Task: estimate the HSE result for RbKTl2Te4 (space group I422).
Answer: theoretical smallest direct band-gap energy Eg,dir 1.08 eV and theoretical band-gap energy (incl. SOC) 0.49 eV

Q: What does HSE give for Cs4Na3CaSbTe3 (space group P2_1/m)?
A: The theoretical smallest direct band-gap energy Eg,dir is 2.22 eV and the theoretical band-gap energy (incl. SOC) is 2.00 eV.

Task: estimate the HSE result for Ba2Bi2O5 (space group P-3).
Answer: theoretical smallest direct band-gap energy Eg,dir 4.01 eV

Task: estimate the HSE result for BeWN2 (space group Pnnm).
Answer: theoretical smallest direct band-gap energy Eg,dir 2.42 eV and theoretical band-gap energy (incl. SOC) 1.83 eV

Task: estimate the r2SCANh result for wurtzite-derived Mg2SbN3.
Answer: theoretical smallest direct band-gap energy Eg,dir 2.71 eV, theoretical band-gap energy (incl. SOC) 2.71 eV, theoretical density 4.39 g cm⁻³ and energy above the convex hull of competing phases 6 meV per atom

Task: estimate the HSE result for samarium tantalum oxynitride (space group Pmn2_1) (remark: 4f levels left out).
Answer: theoretical smallest direct band-gap energy Eg,dir 2.51 eV

Q: What does r2SCAN+rVV10 give for CsAuSiS3 (space group C2/m)?
A: The theoretical smallest direct band-gap energy Eg,dir is 2.56 eV.

Task: estimate the HSE result for BaAl2Te4 (space group Cccm).
Answer: theoretical smallest direct band-gap energy Eg,dir 2.41 eV and theoretical band-gap energy (incl. SOC) 2.03 eV